Simulation summary

At the RPBE//rev-vdW-DF2 level, the reaction Ti(CH3)CpCl2* + H* → TiCpCl2* + CH4* on Al-terminated γ-TiAl(110) (remark: this method puts whole depositions too far uphill; may include the slab's own magnetism) shows a ΔE of reaction with adsorbates at infinite separation of -1.27 eV.
According to rev-vdW-DF2//r²SCAN+rVV10, the reaction Ru(EtCp)2 → Ru(EtCp)* + EtCp* (Ru(EtCp)2 = bis(ethylcyclopentadienyl)ruthenium) at a full inhibitor layer of ethanol (bound by EtOH → C2H5O* + ½ H2; 6.7 per nm²) on W(110) (clean surface) (1.48 nm² supercell) (remark: not checked against measurements; from a constrained structure, not a true saddle; the inhibitors move aside, over an unknown barrier) has a transition-state energy relative to the separated reactants of 7.15 eV, an ETS − EIS, with the adsorbed state as initial state (IS) of 7.72 eV and a change in transition-state energy due to the inhibitor (inhibited − uninhibited, most favorable site on each) of 10.03 eV.
According to rev-vdW-DF2, the band of the Mo-F stretch of F bonded to Mo (mixed with the bend of OH bonded to two Al; the higher in wavenumber of 2 such; one mode per cell) at the reacting site after the step O-H* + MoF6 → O-MoF5* + HF on hydroxylated α-Al2O3(0001), with 15.3 bridging OH per nm² (1.4 nm² cell) (remark: not checked against measurements; the product may have lower forms) has an IR intensity per cell from the dynamic dipole normal to the surface of 82 km/mol.
At the transition-state theory on rev-vdW-DF2//r²SCAN+rVV10 level, the reaction [C5H13O2Si]* + Hf(NMe2)4 → NMe2* + [C5H13O2Si]Hf(NMe2)3* (Hf(NMe2)4 = tetrakis(dimethylamido)hafnium) at a full inhibitor layer of trimethoxy(propyl)silane (bound by Si(nPr)(OMe)3 + H* → SiC5H13O2* + CH4O; 2.3 per nm²) on monoclinic ZrO2(-111), hydroxylated (4.5 bridging OH per nm²) (cell footprint 1.33 nm², gas pressure set to 10 Pa) (remark: not checked against measurements; from a constrained structure, not a true saddle; the final products' energy is unknown; with estimated vibrations) shows a log10 of net reaction events per site per second at 150 °C, disregarding competing reactions of -52.5, a log10 of net reaction events per site per second at 250 °C, disregarding competing reactions of -44.0 and a log10 of net reaction events per site per second at 350 °C, disregarding competing reactions of -38.2.
At the r²SCAN+rVV10 on rev-vdW-DF2 geometries level, an ordered monolayer of the alcohol C18H38O (R-OH → RO* + H*, R = octadecyl, H* on a surface anion) on bare monoclinic HfO2(001) (2.53 molecules per nm², 2 per cell) (remark: not checked against measurements) shows a ΔE_rxn per molecule (vs uncoated surface + gas, negative if favourable) of -3.89 eV.
At the r²SCAN+rVV10 with PBEsol's Born charges and ε∞ level, the perovskite phase of SrTiO3 ((001) film clamped to the lattice of LaNiO3, space group I4cm, pseudocubic axes a ≤ b, single domain at 0 K and fixed strain) (remark: this method missed its lab check; the cell is polar, so this may be a frozen ferroelectric's response; r2SCAN+rVV10 missed a lab check of how strain shifts anatase's soft mode; omits the quantum motion that keeps real SrTiO3 non-polar) shows a change in out-of-plane polarization from 0 to 1 MV/cm, for the softer sign of the field of 5.05 μC/cm2 and a volumetric energy storage density (ESD) at 1 MV/cm across the film thickness in the softer bias polarity of 2.72 J/cm³.
At the rev-vdW-DF2 level, a single tungsten adatom on the clean (100) surface of silicon with a p(2×2) buckled-dimer reconstruction (without surface reaction) (remark: the same calculation in r2SCAN+rVV10 missed its lab check; may include a change of the surface itself) shows an Eb = E_slab + E_atom − E_slab+atom of 5.91 eV.
At the RPBE//rev-vdW-DF2 level, the reaction MoH2(cyclo[C(CH2CH2)CHCHCHCH])(EtCp)* → MoH2(EtCp)* + cyclo[C(CH2CH2)CHCHCHCH]* on Mo(110) shows an activation energy from the adsorbed reactant of 0.38 eV.
At the r²SCAN+rVV10 level, the band of the Mo-F stretch of F bonded to Mo (one mode per cell) at the reacting site after the step MoF6 → MoF5* + F* on bare Ru(0001) (1.0 nm² cell) (remark: such values missed their lab check in r2SCAN+rVV10; the product may have lower forms) shows a harmonic frequency of 680 1/cm.
At the LAK + Boltzmann transport with a constant relaxation time level, the La-Ni-Sn compound LaNiSn2 [Cmcm] (geometry optimized at the r²SCAN level, axis convention a < c < b) (remark: the same calculation in r2SCAN missed its lab check on Hall coefficients for a constant mean free path) shows an ordinary Hall coefficient for B ∥ a and ωcτ ≪ 1 at 295 K (RH < 0 for electrons) of 7.68 ×10⁻¹⁰ m³/C, an ordinary Hall effect (OHE) coefficient in a weak b-axis magnetic field at 295 K (negative for electrons) of 0.666 ×10⁻¹⁰ m³/C, a weak-field ordinary Hall constant at 295 K for a c-axis field (positive if hole-like) of 2.18 ×10⁻¹⁰ m³/C and a directionally averaged low-field Hall coefficient R0 at T = 295 K of 3.51 ×10⁻¹⁰ m³/C.
At the PBEsol + Boltzmann transport with a constant mean free path level, Y3GaC [Pm-3m] (r2SCAN structure) (remark: the same calculation in r2SCAN missed its lab check; its Fermi surface is small, so slight doping could change this greatly) shows an ordinary Hall coefficient for ωcτ ≪ 1 at 295 K (RH < 0 for electrons) of -85.8 ×10⁻¹⁰ m³/C.
At the ωB97X-D3(BJ) level, gaseous RuHCl2⁺ (triplet, cation of: dichlorohydridoruthenium) shows a ZPE correction of 0.275 eV.